Calculated properties

r2SCAN predicts that Sc₃Ru₃GeAs₂ in P6̄2m has a mean interband ε″ (800–2500 nm) of 12.

r2SCAN predicts that Ti5Ni4Ir in P4/mmm has a mean interband ε″ (800–2500 nm) of 42.